amorphous WO<sub>3</sub> surface bearing 4.1 OH groups per square nanometer, a model of the native oxide on W metal, full inhibitor layer of pyridine (bound by pyridine + H* → C5H6N*), 1.4 molecules per nm² in a 1.46 nm² surface cell
functional: r²SCAN+rVV10
remark: one more molecule would fit; one patch of a glass that a learned potential made; this layer may not form
mean net Bader charge of the largest adsorbed fragment per molecule: 0.87 e
supercell dipole moment change from the uninhibited surface, positive when the positive end points to the vacuum: 1.73 e Å